Computed values

reaction Ru(Me-amd)2(CO)2* → Ru(CH3NC(CH3)NCH2)(Me-amd)(CO)2* + H* on Ru(10-15) precovered with 10.6 B per nm², 1.69 nm² cell, Me-amd: N,N'-dimethylacetamidinate by harmonic transition-state theory on optB88-vdW//rev-vdW-DF2 (remark: the same calculation in rev-vdW-DF2 missed its lab check on clean surfaces' barriers; the surface itself rearranges; a bond is so stretched that an adsorbate may be little more than its pieces; the barrier may be far too high, as the path may not begin at the reactant's lowest pose; the search may have missed a lower arrangement of the layer; may be too fast, as any rise to the separated fragments isn't counted) → 200 °C forward rate constant, log10(k/s⁻¹) 4.9, 300 °C forward rate constant, log10(k/s⁻¹) 6.2, 400 °C forward rate constant, log10(k/s⁻¹) 7.0
CdTe (space group F-43m) doped with 4.5×10²⁰ cm⁻³ In occupying 3.12% of the Cd sublattice, neutral dopants in a periodic supercell, lattice constants fixed at the undoped r2SCAN+rVV10 values, without SOC by LAK on r²SCAN geometries (remark: not checked against measurements) → calculated band gap of the pristine host 1.410 eV
amorphous 1:4:1 indium-gallium-zinc oxide, In atom (bonded to 5 O; to 4 O without the defect; 2.67 Å from the defect) at interstitial H (charge -1; as a hydroxyl; nearest metals Ga at 2.5 Å, In at 2.7 Å, In at 2.8 Å, In at 3.2 Å and Ga at 3.2 Å) by r2SCAN (remark: such values missed their lab check, which had only other elements; a learned potential made the glass; metals trap two of the electrons, and in HSE06 such forms are almost never as stable as charge +1; the sign means little, as η is near 1) → ¹¹⁵In quadrupole coupling C_Q (eQV_zz/h) -147 MHz, asymmetry η_Q of the quadrupole coupling tensor 0.96
a free-standing (011) film of 8 cation layers cut from polar orthorhombic (Pca21) ZrO2, polar axis c, at -1.5% biaxial strain, bare by r²SCAN+rVV10 (remark: not checked against measurements) → in-plane normal stress of the equally strained bulk along the 5.19 Å lattice vector (positive in tension) -6.21 GPa, in-plane normal stress of the equally strained bulk transverse to the 5.19 Å lattice vector (positive in tension) -5.15 GPa, unsigned in-plane shear stress of the strain-matched bulk in the direction of the 5.19 Å cell edge 0.01 GPa
amorphous indium gallium oxide with an atomic In:Ga ratio of 3:1, O atom (bonded to 3 In and 1 Ga; 3.10 Å from the defect) at interstitial H (charge -1; as a hydroxyl; nearest metals Ga at 2.3 Å, In at 2.7 Å, In at 2.8 Å, In at 2.9 Å and In at 3.1 Å) by LAK on r²SCAN geometries (remark: such values missed their lab check; a learned potential made the glass; metals trap two of the electrons, and in HSE06 such forms are almost never as stable as charge +1; includes a lasting rearrangement of the glass; the sign means little, as η is near 1) → NQCC C_Q for ¹⁷O 2.56 MHz
loss of the N(CH3)2 ligand from Al(N(CH3)2)F2* to form AlF2* and N(CH3)2* on the Al-terminated (10-11) surface of Ni2Al3 by RPBE//rev-vdW-DF2 (remark: this method puts whole depositions too far uphill) → ΔE_rxn (species adsorbed separately) 0.24 eV
a free-standing (101) film of 6 cation layers cut from tetragonal (P42/nmc) ZrO2, indexed on a 3.6 × 3.6 × 5.2 Å cell, bare, doped with 1 Nb for Zr and 1 N for O per 45 Å² cell, dopants in the middle layers by one-shot HSE06 on r²SCAN+rVV10 orbitals and geometries (remark: not checked against measurements; the k-mesh can miss a band edge) → ionisation energy on the higher-vacuum-level side 7.85 eV, ionization energy (IE) on the side with the lower vacuum energy 7.79 eV, E_EA on the high-vacuum-level side of the film 2.94 eV, electron affinity of the surface with the lower vacuum level 2.87 eV, calculated bandgap energy (counting any surface states) 4.91 eV
amorphous indium zinc oxide with an atomic In:Zn ratio of 2:1, O atom (bonded to 3 In and 1 Zn; 2.74 Å from the defect) at an O vacancy (charge +2; the missing O was bonded to 2 In and 1 Zn; nearest metals Zn at 1.5 Å, In at 2.1 Å, Zn at 2.7 Å, In at 2.9 Å and Zn at 3.1 Å) by HSE06 on r²SCAN geometries (remark: such values missed their lab check; a learned potential made the glass) → NQCC C_Q for ¹⁷O -2.96 MHz
HZO (Pc, #7), rhodium replacing hafnium, M_tot = 1 μ_B at q = -4, M_tot = 0 μ_B at q = -5, metastable state at q = -4 by HISS (remark: it has rearranged away from the named sites; one charge is never the lowest (negative U); such values missed their lab check) → vertical optical ionization energy, electron to the conduction band, initial charge state -5 2.23 eV
wurtzite AlN (P63mc), S on N's site next to a vacancy of Al, charge -1, spin 1/2, about C1 symmetry, nucleus: Al with 4 N at 1.87 to 1.89 Å, 1.89 Å from the atom with the most spin by DD-PBE0 on HSE06 geometries (remark: the isotropic part lacks core polarization) → ²⁷Al isotropic hyperfine coupling constant -25.5 MHz, ²⁷Al anisotropic hyperfine constant b (A∥ = a + 2b) 1.24 MHz
Y,Ta-codoped polar orthorhombic Hf0.5Zr0.5O2 (Pca2₁) with 6.25% Y and 6.25% Ta on the cation sites, biaxially strained (-2%) (001) film, single Hf14Zr14Y2Ta2O64 SQS, coherent polarization reversal through the tetragonal structure by PBEsol (remark: not checked against measurements) → energy barrier to polarisation reversal, ΔE_b 49.5 meV per formula unit, relative energy of the reversed state (initial state = 0, dopants not redistributed) -4.2 meV per formula unit, half of the polarisation reversal 2P_s along the c-axis 59.5 μC cm⁻²
bare hexagonal La2O3(0001), ordered monolayer of the thiol C4H10S (R-SH → RS* + H*, R = butyl, H* on a surface anion) by BEEF-vdW on rev-vdW-DF2 geometries (remark: this kind of calculation missed its lab check; at one density or more, includes a rearrangement of the surface) → surface coverage that minimizes the energy per molecule (out of 2.99, 3.74 and 4.99) 3.74 molecules/nm²